We ran HSE06 on substitutional In in diamond cubic elemental silicon (charge 0, spin 1/2, about Cs symmetry, nucleus: Si with 4 Si at 2.35 to 2.36 Å, 3.71 Å from the atom with the most spin, mean of 2 alike) (remark: the cell is far too small for this state; the isotropic part lacks core polarization) and found that its Fermi-contact hyperfine coupling a for silicon-29 is -5.74 MHz and its ²⁹Si anisotropic HFCC A_aniso (A∥ = A_iso + 2A_aniso) is -4.47 MHz.